Calculations on silver on the cadmium site in hexagonal CdSe with HSE06 hybrid DFT yield a shortest Ag–Se separation, defect charge 0 of 2.61 Å, a displacement of Ag from the lattice site in charge state 0 of 0.02 Å, a shortest Ag–Se separation, defect charge -1 of 2.64 Å and a displacement of Ag from the lattice site in charge state -1 of 0.02 Å.